First-principles data

When a ferroelectric o-phase (Pca21) Hf0.5Zr0.5O2 (111) layer between two grounded Ru (0001) contacts (6 cation planes thick, ordered alloy, hcp Ru strained to fit the film, abrupt single-domain model, polarization counted from cubic fluorite, with Sc in place of all the outermost cations and 1/2 O removed for each outermost cation at its top interface) is calculated with LDA on r2SCAN+rVV10 geometries (remark: not checked against measurements; such voltages were far off in lab checks, mostly with the wrong sign), the built-in voltage (top electron barrier minus bottom, at zero displacement field) is 0.24 V.
When a ferroelectric o-phase (Pca21) Hf0.5Zr0.5O2 (001) layer between two grounded Mo (110) contacts (8-cation-plane ordered-alloy film, bcc Mo electrodes strained to the film's in-plane lattice, abrupt monodomain model, P referenced to cubic fluorite, top electrode's interfacial plane replaced by Ru) is calculated with PBEsol on r2SCAN+rVV10 geometries (remark: not checked against measurements; an electrode reconstructed; such voltages were far off in lab checks, mostly with the wrong sign), the built-in voltage (top electron barrier minus bottom, at zero displacement field) is 0.55 V.
We ran PBEsol on r2SCAN+rVV10 geometries on a shorted capacitor of tetragonal (P4mm) PbZr0.5Ti0.5O3 (001) between TiC(001) electrodes (16 cation planes thick, ending in (Zr,Ti)O2 below and PbO above, ordered alloy, rock-salt TiC strained to fit the film, abrupt single-domain model) (remark: not checked against measurements; the electrode is strained by up to 7.7%; carriers spilled into the film in r2SCAN+rVV10, so barriers and fields reflect a pinned band edge, not the interface; such voltages were far off in lab checks, mostly with the wrong sign) and found that its built-in voltage (top electron barrier minus bottom, at zero displacement field) is 0.27 V.
When a shorted capacitor of wurtzite Al0.67Sc0.33N (0001) between Ti-ended TiN(111) electrodes (8 cation planes thick, ordered alloy with zigzag chains of the rarer cation, rock-salt TiN strained to fit the film, single domain, with 1/3 F added for each outermost cation at its top interface) is calculated with LDA on r2SCAN+rVV10 geometries (remark: not checked against measurements; the electrode is strained by up to 5.6%; an interface reacted; a band edge is near the Fermi level in r2SCAN+rVV10, so carriers may spill into the film; such voltages were far off in lab checks, mostly with the wrong sign), the built-in voltage (top electron barrier minus bottom, at zero displacement field) is -0.40 V.
When a shorted capacitor of polar (Pca21) Hf0.5Zr0.5O2 (001) between W(110) electrodes (8 cation planes thick, ordered alloy, bcc W strained to fit the film, abrupt single-domain model, polarization counted from cubic fluorite, with 1/2 N added for each outermost cation at its top interface) is calculated with r2SCAN+rVV10 (remark: not checked against measurements; such voltages were far off in lab checks, mostly with the wrong sign), the built-in voltage (top electron barrier minus bottom, at zero displacement field) is 0.04 V.
When a short-circuited Rh(111)/Hf0.5Zr0.5O2(111)/Rh(111) capacitor with the film in the ferroelectric Pca2_1 phase (6 cation planes thick, ordered alloy, fcc Rh strained to fit the film, abrupt single-domain model, polarization counted from cubic fluorite, with 1 O removed for each outermost cation at its top interface) is calculated with r2SCAN+rVV10 (remark: not checked against measurements; such voltages were far off in lab checks, mostly with the wrong sign), the built-in voltage (top electron barrier minus bottom, at zero displacement field) is -0.51 V.
When a short-circuited Pt(111)/Hf0.5Zr0.5O2(111)/Pt(111) capacitor with the film in the ferroelectric Pca2_1 phase (6 cation planes thick, ordered alloy, fcc Pt strained to fit the film, abrupt single-domain model, polarization counted from cubic fluorite, with Si in place of all the outermost cations at its top interface) is calculated with TASK on r2SCAN+rVV10 geometries (remark: not checked against measurements; an electrode reconstructed; rough, as the potential in the film isn't linear; such voltages were far off in lab checks, mostly with the wrong sign), the built-in voltage (top electron barrier minus bottom, at zero displacement field) is 0.66 V.
When a shorted capacitor of polar (Pca21) Hf0.5Zr0.5O2 (001) on Ti-ended TiN(111) and under Ta-ended TaN(111) (8 cation planes thick, ordered alloy, rock-salt TiN and rock-salt TaN strained to fit the film, abrupt single-domain model, polarization counted from cubic fluorite) is calculated with r2SCAN+rVV10 (remark: not checked against measurements; an electrode reconstructed; such voltages were far off in lab checks, mostly with the wrong sign), the built-in voltage (top electron barrier minus bottom, at zero displacement field) is 0.71 V.
We ran r2SCAN+rVV10 on a ferroelectric o-phase (Pca21) ZrO2 (001) layer between two grounded W (110) contacts (8 cation planes thick, bcc W strained to fit the film, abrupt single-domain model, polarization counted from cubic fluorite, with 1/2 N added for each outermost cation at its top interface) (remark: not checked against measurements; such voltages were far off in lab checks, mostly with the wrong sign) and found that its built-in voltage (top electron barrier minus bottom, at zero displacement field) is -0.23 V.
We ran r2SCAN+rVV10 on a short-circuited TiN(111)/Hf0.5Zr0.5O2(001)/TiN(111) capacitor with a polar Pca2_1 film and N-terminated electrodes (8 cation planes thick, ordered alloy, rock-salt TiN strained to fit the film, abrupt single-domain model, polarization counted from cubic fluorite, with 1/2 H added for each outermost cation at its top interface) (remark: not checked against measurements; an electrode reconstructed; such voltages were far off in lab checks, mostly with the wrong sign) and found that its built-in voltage (top electron barrier minus bottom, at zero displacement field) is -0.37 V.
When a short-circuited TiN(111)/HfO2(001)/TiN(111) capacitor with a polar Pca2_1 film and Ti-terminated electrodes (8 cation planes thick, rock-salt TiN strained to fit the film, abrupt single-domain model, polarization counted from cubic fluorite, with 1 O added for each outermost cation at its top interface) is calculated with TASK on r2SCAN+rVV10 geometries (remark: not checked against measurements; such voltages were far off in lab checks, mostly with the wrong sign), the built-in voltage (top electron barrier minus bottom, at zero displacement field) is -0.03 V.
When a shorted capacitor of tetragonal (P4mm) PbTiO3 (001) on SrO-ended SrRuO3(001) and under Pd(001) (17 cation planes thick, ending in TiO2, cubic perovskite SrRuO3 and fcc Pd strained to fit the film, abrupt single-domain model) is calculated with TASK on r2SCAN+rVV10 geometries (remark: not checked against measurements; sensitive to spin; a band edge is near the Fermi level in r2SCAN+rVV10, so carriers may spill into the film; carriers spilled into the film in r2SCAN+rVV10, so barriers and fields reflect a pinned band edge, not the interface; such voltages were far off in lab checks, mostly with the wrong sign), the built-in voltage (top electron barrier minus bottom, at zero displacement field) is -0.37 V.
When a polar o-phase (Pca21) Hf0.5Zr0.5O2 (001) layer between two grounded Si-terminated CoSi2 (001) contacts (8 cation planes thick, ordered alloy, fluorite-type CoSi2 strained to fit the film, abrupt single-domain model, polarization counted from cubic fluorite, with 1/2 F added for each outermost cation at its top interface) is calculated with LDA on r2SCAN+rVV10 geometries (remark: not checked against measurements; the electrode is strained by up to 5.1%; an electrode reconstructed; such voltages were far off in lab checks, mostly with the wrong sign), the built-in voltage (top electron barrier minus bottom, at zero displacement field) is -0.01 V.
We ran RPBE on r2SCAN+rVV10 geometries on a shorted capacitor of wurtzite Al0.67Sc0.33N (0001) between Ru(0001) electrodes (8 cation planes thick, ordered alloy with zigzag chains of the rarer cation, hcp Ru strained to fit the film, abrupt single-domain model, with 1/3 N added for each outermost cation at its top interface) (remark: not checked against measurements; such voltages were far off in lab checks, mostly with the wrong sign) and found that its built-in voltage (top electron barrier minus bottom, at zero displacement field) is 0.37 V.
We ran TASK on r2SCAN+rVV10 geometries on a wurtzite-phase Al0.67Sc0.33N(0001) layer between two tungsten (110) contacts held at the same potential (8 cation planes thick, ordered alloy with zigzag chains of the rarer cation, bcc W strained to fit the film, abrupt single-domain model, with 1/3 N added for each outermost cation at its top interface) (remark: not checked against measurements; such voltages were far off in lab checks, mostly with the wrong sign) and found that its built-in voltage (top electron barrier minus bottom, at zero displacement field) is 0.22 V.
We ran PBEsol on r2SCAN+rVV10 geometries on a short-circuited TaN(111)/Hf0.5Zr0.5O2(001)/TaN(111) capacitor with a polar Pca2_1 film and Ta-terminated electrodes (8 cation planes thick, ordered alloy, rock-salt TaN strained to fit the film, abrupt single-domain model, polarization counted from cubic fluorite, with 1/2 O added for each outermost cation at its top interface) (remark: not checked against measurements; an electrode reconstructed; such voltages were far off in lab checks, mostly with the wrong sign) and found that its built-in voltage (top electron barrier minus bottom, at zero displacement field) is -0.39 V.